[GGA-PBEsol] AgCl (space group F-43m): mean distance to the closest neighbouring atom = 2.550 Å, lattice parameter a = 5.888 Å, ⟨dNN⟩ (Ag site, 4-fold coordination) = 2.550 Å
[r²SCAN] ThOs2B2 (space group Fddd), +1.5% biaxial strain in the (010) plane, other dimensions held: mean distance to the closest neighbouring atom = 2.275 Å, shortest B–neighbor distance in the first coordination shell = 2.124 Å, distance from boron to the furthest atom in its first coordination sphere = 2.180 Å
[DFT-LDA] Ag2GaFeTe4 (space group I-4), on the lattice of Ag2GaAlTe4: mean distance to the closest neighbouring atom = 2.585 Å, ⟨dNN⟩ (Fe site, 4-fold coordination) = 2.512 Å
[GGA-PBE] SiGe (space group Pmma, #51), [010]–[100] shear strain: +5.4%: mean distance to the closest neighbouring atom = 2.407 Å, shortest Ge–neighbor distance in the first coordination shell = 2.426 Å, distance from germanium to the furthest atom in its first coordination sphere = 2.468 Å